Calculated properties

formula	functional	remark	result
single W adatom on the Cu(111) surface alloy with 25 at.% Ru in the outermost layer	transition-state theory on r2SCAN+rVV10	not checked against measurements; the adatom is metastable, as it's lower once it enters or rearranges the surface; the slab's magnetism may be an artefact; the added element's arrangement is assumed; the prefactor is assumed, and may be tenfold off	rate per path of hopping in the easiest direction (25 °C) 6600 s⁻¹; rate per path of hopping in the easiest direction (100 °C) 520000 s⁻¹; rate per path of hopping in the easiest direction (250 °C) 8.4e+07 s⁻¹; rate per path of hopping in the easiest direction (400 °C) 1.5e+09 s⁻¹
isolated Co adatom on a pseudomorphic Rh monolayer on Ir(111)	transition-state theory on r2SCAN+rVV10	not checked against measurements; the added element's arrangement is assumed; only a scale, as the barrier is under 3 kT	rate per path of hopping in the easiest direction (400 °C) 1.4e+11 s⁻¹